Calculated properties

According to hybrid DFT (HSE06), cubic CsPaS3 (Pm-3m, No. 221) has a computed minimum direct energy gap of 2.09 eV.

At the DFT (PBE) level, cubic lanthanum nickel manganese oxide (La2NiMnO6) (Fm-3m, No. 225) shows a crystallographic density Dx of 6.98 g/cm³, an energy above the convex hull of competing phases of 41 meV per atom and a cohesive energy of 6.00 eV atom⁻¹.

According to DFT (r2SCAN), rhombohedral Bi2Mn2S5 (R-3m, No. 166) has a V/N of 25 Å³ per atom.

According to r2SCAN+U, orthorhombic CaNiMn2O5 (Pbcm, No. 57) has a largest local moment of 3.33 μB, a magnetic polarization J of 0.00 T and a magnetic energy difference ΔE = E_other − EFM (lowest-energy other order) of -16 meV per magnetic atom.

According to hybrid DFT (HSE06), K2NiF4-type K2MgF4 has a computed bandgap of 8.8 eV.

At the DFT (r2SCAN) level, orthorhombic NaTcO(PO4) (Pna21, No. 33) shows a V/N of 12 Å³ per atom.

According to DFT (PBE), orthorhombic Ca2PtSi (Amm2, No. 38) has a V/N of 25 Å³ per atom.

According to DFT (r2SCAN), tetragonal lithium iron arsenide (LiFeAs) (P4/nmm, No. 129) has a ΔEf of -0.5 eV atom⁻¹.

At the DFT (PBE) level, tetragonal KCaSb (P4/nmm, No. 129) shows a ΔEf of -0.8 eV atom⁻¹.

According to AFQMC on cohesion (with the RPA's size correction), anti-K2NiF4-type K4OBr2 has a cohesive energy from auxiliary-field quantum Monte Carlo of 2.94 eV atom⁻¹ and a ratio of the correlation contribution to the total cohesive energy of 36 %.

At the DFT (r2SCAN) level, tetragonal TaFe5Al2 (I41md, No. 109) shows a V/N of 13 Å³ per atom.

According to DFT (r2SCAN), triclinic As4O4Cl12 (P-1, No. 2) has a computed bandgap of 2.1 eV.